SrCo3Ge2 (space group P6/mmm) / LDA / near-Fermi-level density of states (DOS, window half-width ≈ 0.4 eV): 1.035 states/eV per atom
Ti₄Ir₂Co (space group R3̄m, rhombohedral), neutral antisite Co on the Ir sublattice, 28 atoms/cell / BEEF-vdW / near-Fermi-level density of states (DOS, window half-width ≈ 0.4 eV): 0.949 states/eV per atom / spin polarization P close to the Fermi level: 19.34 % / largest atomic spin magnetic moment: 0.835 Bohr magnetons
Mn₃FeSi₄ (space group R3, rhombohedral), neutral vacant Fe site, 32 atoms/cell / HSE06 / near-Fermi-level density of states (DOS, window half-width ≈ 0.4 eV): 0.298 states/eV per atom / spin polarization P close to the Fermi level: -17.36 % / net magnetic moment of the simulation cell (spin only): 33.97 Bohr magnetons / largest atomic spin magnetic moment: 2.984 Bohr magnetons
Zr₅Sb₃Se (space group P6₃/mcm, hexagonal) / SOGGA / near-Fermi-level density of states (DOS, window half-width ≈ 0.4 eV): 0.571 states/eV per atom